First-principles data

Q: What does PBE give for CdI2-type SiS2 (P-3m1, no. 164) (remark: doubtful: it includes the strain energy of another functional's geometry)?
A: The energy relative to the Ibam structure is 113.4 meV/atom.